Simulation summary

When a Ga atom (bonded to 4 O at 1.83 to 1.92 Å) in amorphous InGaZnO4 quenched at 3 K/ps (undefected host, quenched structure no. 8) is calculated with r2SCAN (remark: such values missed their lab check; a learned potential made the glass), the nuclear quadrupole coupling constant C_Q of ⁷¹Ga is 13.2 MHz and the electric-field-gradient (EFG) asymmetry η is 0.60.